Simulation summary

According to DFT-HSE06, PbSi2Ge (Cm) has an enthalpy of mixing ΔH_mix from the C2/m end members PbSi3 and PbGe3 of 11.05 meV atom⁻¹.